- distorted cubic TaN(100) without adsorbates, N atom (bonded to 2 C and Zr, and to Ta of the surface; N-C 1.47 to 1.48 Å, N-Zr 2.33 Å, N-surface Ta 2.33 Å; one of 2 alike) of intact adsorbed Zr(NEtMe)4, surface concentration Γ = 0.65 nm⁻²: r2SCAN ΔSCF on r2SCAN+rVV10 geometries (remark: its lab check passed, but had no case like this; the thin slab distorts; the surface is metastable, as it has a lower form; the slab is probably too thin, so it may be 0.4 eV off) initial-state part of the N 1s shift (relative to the substrate's own line) -0.46 eV
- clean TiN(100) surface, N atom (in C9H24N3Zr; bonded to 2 C and Zr, and to Ti of the surface; one of 2 alike) of the adsorbed product of the step Zr(NEtMe)4 → Zr(NEtMe)3* + NEtMe*, surface concentration Γ = 0.86 nm⁻²: r2SCAN ΔSCF on r2SCAN+rVV10 geometries (remark: not checked against measurements; the product may have lower forms) initial-state part of the N 1s shift (relative to N bonded to 2 C and Zr in gaseous Zr(NEtMe)4, after adding the adsorbate-free surface's work function) 1.00 eV